DFT results

* MoMn2Al (Fm-3m), neutral Mn on the Mo site (Mn(Mo)), 32 atoms per supercell: DFT (PBEsol) N(E) within ~0.4 eV of EF 0.876 states/eV per atom, spin polarization ratio near the Fermi energy -43.60 %, total spin moment ms of the cell 10.93 μB, highest spin magnetic moment among all atomic sites 1.655 μB
* ε-Ni3N, neutral vacancy on the Ni sublattice (V(Ni)), 24 atoms per supercell: r2SCAN meta-GGA mean outward displacement of first-shell atoms from the defect site 0.064 angstrom, max. displacement of host atoms 0.077 angstrom
* MoGe2O6(001) surface (C2/c), film thickness 7.9 Å: PBEsol+DMFT largest lasting magnetic moment of any d shell in the paramagnetic regime 0.885 μB, largest instantaneous d-shell moment m_inst 1.666 μB
* Ag4Cu3 (R-3m), neutral Ag vacancy (next to 9 Ag and 3 Cu), 28-atom cell: rev-vdW-DF2 N(E) within ~0.4 eV of EF 0.284 states/eV per atom